Simulation summary

AlCTa2 MAX phase (space group P63/mmc), (10-10) biaxial strain, ε = -1.2%
functional: r2SCAN
electronic density of states near the Fermi level (within about 0.2 eV): 0.311 states/eV per atom
E_strained − E_unstrained: 5.130 meV per atom
average in-plane stress (tensile positive): -4.856 GPa

GaIrSc2 (space group Fm-3m)
functional: LDA
electronic density of states near the Fermi level (within about 0.2 eV): 0.453 states/eV per atom
average electron speed at the Fermi level: 4.843 10⁵ m/s

AlNi2Pd (space group P4/mmm), -1.5% axial strain along [001] at fixed cross-section
functional: WC
electronic density of states near the Fermi level (within about 0.2 eV): 1.015 states/eV per atom
average electron speed at the Fermi level: 2.460 10⁵ m/s
spin polarization near the Fermi level: -20.09 %
maximum site-projected spin moment: 0.193 Bohr magnetons

GeSb2Se5Sn (space group R3m)
functional: r2SCAN+rVV10
electronic density of states near the Fermi level (within about 0.2 eV): 0.086 states/eV per atom
polycrystalline shear modulus in the Voigt-Reuss-Hill approximation: 15.44 GPa
Young's modulus (Voigt–Reuss–Hill average): 40.22 GPa
second-order elastic constant C11: 73.05 GPa
second-order elastic constant C12: 32.40 GPa
second-order elastic constant C13: 22.60 GPa

Nb7Mo (space group I4/mmm)
functional: rev-vdW-DF2
electronic density of states near the Fermi level (within about 0.2 eV): 1.276 states/eV per atom

BInTa3 (space group Pm-3m), lattice fixed to that of Zr3InB
functional: WC
electronic density of states near the Fermi level (within about 0.2 eV): 1.324 states/eV per atom

Ag3Mg (space group P63/mmc)
functional: LAK
electronic density of states near the Fermi level (within about 0.2 eV): 0.249 states/eV per atom

Cu4PdY (space group R3m), lattice fixed to that of YPdAu4
functional: r2SCAN
electronic density of states near the Fermi level (within about 0.2 eV): 0.502 states/eV per atom